DFT results

When Cd3ZnSe3Te (Cm) is calculated with Stillinger-Weber (force field), the lowest optical phonon at the zone centre (negative if imaginary) is 65.53 cm⁻¹.
We ran PET-OMat-S (machine-learned potential) on Pb3SnSeTe3 (P4/mmm) and found that its elastic constant C44 is 10.56 GPa, its Poisson's ratio (Hill average) is 0.287, its longitudinal speed of sound in a polycrystal is 2.975 km/s, its transverse speed of sound in a polycrystal is 1.626 km/s and its elastic Debye temperature is 167.4 K.
In the lab, unstrained Ga0.5Al0.5As (alloy, F-43m) shows a thermal conductivity of 11 W/(m K) (alloy). We ran PET-OMat-S (machine-learned potential) on CuAu-ordered Ga0.5Al0.5As (P-4m2) (-0.75% (100) biaxial strain) and found that its mean lattice thermal conductivity at 300 K is 34.94 W/(m K), its lattice thermal conductivity across the c axis at 300 K is 35.86 W/(m K), its lattice thermal conductivity along the c axis at 300 K is 33.10 W/(m K) and its mean lattice thermal conductivity at 300 K with a single isotope of each element is 35.45 W/(m K).
We ran r2SCAN on lanthanum tantalate (P2/c) and found that its lattice constant a is 5.321 Å, its lattice constant b is 5.718 Å, its lattice constant c is 5.484 Å, its density is 7.691 g/cm³, its mean distance to the nearest neighbour is 2.007 Å and its β of the conventional cell is 96.63 °.